DFT results

Calculations on the gas-phase reaction Ti(N(CH3)2)3Cp → Ti(CH3NCH2)(N(CH3)2)Cp + HN(CH3)2 with r²SCAN-D4//PBE0-D3(BJ) (remark: the same calculation in ωB97M-V missed its lab check on main-group barriers; the saddle lies below the separated products) yield an activation enthalpy at 298 K (one step) of 109.5 kJ/mol.
With PBE0-D3(BJ), we obtain for the gas-phase reaction PH2(OEt) → PH + EtOH (remark: not checked against measurements; the products need a change of spin) an activation enthalpy at 298 K (one step) of 259.7 kJ/mol and an activation entropy at 298 K and 1 bar (one step) of 8 J/(mol K).